DFT results

| Formula | Case | Theory | Remark | Hirshfeld atomic spin moment, Sn [μ_B] | Spin moment of the whole cell (N↑ − N↓) [μ_B] |
|---|---|---|---|---|---|
| one Sn atom on free-standing monolayer 1T-ZrS2 with two S vacancies, one in each face and as close as they can be | at the transition state for passing through | r²SCAN+rVV10 | the spin state depends on the k-mesh | 0.00 | 2 |